First-principles data

r2SCAN+U gives a (111)-oriented surface of beta′-lithium nickel phosphate a γ_surf of 0.9 J/m^2.
r2SCAN+rVV10 predicts that Au3Rb3P2 [R-3m, rhombohedral] has an incompressibility of 27 GPa.
HSE06+D3 gives Al2SiSe [I-42d] a formation energy from the elements of -0.3 eV/atom.
DFT-r2SCAN predicts that Ga2SiTe [I-42d, tetragonal] has an a-axis lattice thermal conductivity at 300 K (r2SCAN, phonon BTE) of 12.26 W/m·K, a r2SCAN lattice thermal conductivity κL in the b direction at 300 K from the phonon Boltzmann equation of 12.26 W/m·K, a κph ∥ c (300 K, BTE, r2SCAN) of 10.89 W/m·K, a Λ50 at 300 K (phonon BTE, r2SCAN) of 156.7 nm, a mean κ_lat at 300 K with no phonon–isotope scattering (r2SCAN phonon BTE) of 12.19 W/m·K and a four-phonon scattering rate of heat-carrying phonons normalized to their total rate at 300 K (Boltzmann equation, r2SCAN functional) of 9.5 %.
DFT-r2SCAN predicts that ZnLa4Te3 [Cmmm, orthorhombic] has a bandwidth of hyperbolic dispersion of 0.00 eV, a chroma C* of 17, a CIELAB lightness of 56, an a* (redness/greenness) of 17, a b* of 4 and a plasma energy (minimum over polarisation directions) of 1.82 eV.
DD-r2SCANH with spin-orbit coupling gives Sr2BaO3 [P-3m1, trigonal] a minimum direct energy gap less the fundamental gap with the dielectric-dependent hybrid DD-r²SCANH of 0.00 eV.
DFT-r2SCAN gives the (213) surface of Sr2LaAgF8 [I4/mmm] a γ_surf of 0.6 J/m^2.
DFT-PBEsol predicts that Ti2CaN3 [P-3m1, trigonal] has an incompressibility of 223 GPa.